Calculated properties

In4PAsSb2 (R3m), neutral P on the As site, simulation box of 32 atoms
functional: r²SCAN
average outward displacement of the defect's nearest neighbors: -0.057 angstrom
greatest distance moved by any host atom: 0.071 angstrom

InTe (Fm-3m), neutral In-on-Te antisite, 32-atom cell
functional: r²SCAN
average outward displacement of the defect's nearest neighbors: -0.070 angstrom
greatest distance moved by any host atom: 0.070 angstrom

NbMoSSe3 (P3m1), neutral Nb vacancy defect, simulation box of 24 atoms
functional: PBE+D3(BJ)
average outward displacement of the defect's nearest neighbors: 0.035 angstrom
greatest distance moved by any host atom: 0.142 angstrom

Ti4CN3 (Cmmm), neutral N vacancy defect (site 2 of 2), simulation box of 32 atoms
functional: r²SCAN
average outward displacement of the defect's nearest neighbors: 0.066 angstrom
greatest distance moved by any host atom: 0.073 angstrom

pyrite-type germanium dioxide, neutral O vacancy defect, simulation box of 24 atoms
functional: GGA-PBE
average outward displacement of the defect's nearest neighbors: 0.003 angstrom
greatest distance moved by any host atom: 0.311 angstrom

H2Mg2SiO5 (Cm), neutral H vacancy (site 1 of 2), 40-atom cell
functional: GGA-PBEsol
remark: doubtful: a label or description may not fit the structure that was computed
average outward displacement of the defect's nearest neighbors: 0.188 angstrom

Hf2ZrTiO8 (P-42m), neutral Zr-on-Hf antisite, 24-atom cell
functional: GGA-PBEsol
average outward displacement of the defect's nearest neighbors: 0.014 angstrom
greatest distance moved by any host atom: 0.015 angstrom

Ga5AlP6 (P3m1), neutral P vacancy defect (site 5 of 6), simulation box of 36 atoms
functional: GGA-PBEsol
average outward displacement of the defect's nearest neighbors: -0.226 angstrom
greatest distance moved by any host atom: 0.299 angstrom

Li2ZrTeO6 (R3), neutral Te vacancy defect, simulation box of 40 atoms
functional: r²SCAN
average outward displacement of the defect's nearest neighbors: 0.258 angstrom
greatest distance moved by any host atom: 0.516 angstrom

AgCrS2 (silver chromium disulfide) (R3m), neutral Ag vacancy defect, simulation box of 28 atoms
functional: GGA-PBEsol
average outward displacement of the defect's nearest neighbors: 0.006 angstrom
greatest distance moved by any host atom: 0.312 angstrom

TaMoN2 (P3m1), neutral Mo vacancy (site 1 of 2), 32-atom cell
functional: GGA-PBEsol
average outward displacement of the defect's nearest neighbors: 0.020 angstrom
greatest distance moved by any host atom: 0.127 angstrom

BaCuRuAs2 (I-4m2), neutral Ru vacancy defect, simulation box of 25 atoms
functional: GGA-PBE
average outward displacement of the defect's nearest neighbors: 0.041 angstrom
greatest distance moved by any host atom: 0.073 angstrom

Ga5AlAsSb5 (Pmm2), neutral Ga-on-Sb antisite (site 5 of 5), 24-atom cell
functional: GGA-PBEsol
average outward displacement of the defect's nearest neighbors: -0.135 angstrom
greatest distance moved by any host atom: 0.138 angstrom

LiSbBr4 (R-3m), neutral Br vacancy defect (next to 3 Li), simulation box of 24 atoms
functional: PBE+D3(BJ)
average outward displacement of the defect's nearest neighbors: 0.355 angstrom
greatest distance moved by any host atom: 2.404 angstrom

CuPt-ordered Ga0.5Al0.5As, neutral As vacancy defect (next to 3 Al and 1 Ga), simulation box of 64 atoms
functional: GGA-PBE
average outward displacement of the defect's nearest neighbors: -0.239 angstrom
greatest distance moved by any host atom: 0.349 angstrom

TiSeS (P-3m1), neutral Ti vacancy defect (next to 6 Se), simulation box of 24 atoms
functional: PBE+D3(BJ)
average outward displacement of the defect's nearest neighbors: -0.049 angstrom
greatest distance moved by any host atom: 0.056 angstrom

InGa3P2As2 (Pmm2), neutral Ga vacancy defect (next to 2 As and 2 P), 32-atom supercell at +1% (001) epitaxial strain, {001} in tetragonal indexing
functional: GGA-PBEsol
average outward displacement of the defect's nearest neighbors: -0.177 angstrom
greatest distance moved by any host atom: 0.239 angstrom

Fe3Co2Ni (P4/mmm), neutral Ni vacancy, 24-atom cell
functional: GGA-PBEsol
remark: doubtful: the result may have an error that comes from the set-up or the analysis
average outward displacement of the defect's nearest neighbors: -0.048 angstrom

In3Ga2PAs4 (Cm), neutral Ga vacancy (site 1 of 2), 30-atom cell
functional: GGA-PBE
average outward displacement of the defect's nearest neighbors: -0.205 angstrom
greatest distance moved by any host atom: 0.575 angstrom

ordered In0.4Ga0.6Sb (Cm), neutral Ga vacancy defect (site 2 of 3), simulation box of 30 atoms
functional: GGA-PBE
average outward displacement of the defect's nearest neighbors: -0.331 angstrom
greatest distance moved by any host atom: 0.773 angstrom

Ga2Al3P3As2 (Cm), neutral Ga vacancy defect (next to 2 As and 2 P), simulation box of 30 atoms
functional: GGA-PBEsol
average outward displacement of the defect's nearest neighbors: -0.203 angstrom
greatest distance moved by any host atom: 0.234 angstrom

Sc2YAlO6 (Cm), neutral Sc vacancy defect (site 1 of 2), simulation box of 30 atoms
functional: GGA-PBEsol
average outward displacement of the defect's nearest neighbors: 0.240 angstrom
greatest distance moved by any host atom: 0.469 angstrom

AuCrO2 (R-3m), neutral Cr vacancy, 28-atom cell
functional: GGA-PBE
average outward displacement of the defect's nearest neighbors: 0.241 angstrom
greatest distance moved by any host atom: 0.262 angstrom

Mg3CdZn2O6 (P3m1), neutral Cd on the Mg site (site 1 of 3), simulation box of 36 atoms
functional: GGA-PBE
average outward displacement of the defect's nearest neighbors: 0.198 angstrom
greatest distance moved by any host atom: 0.205 angstrom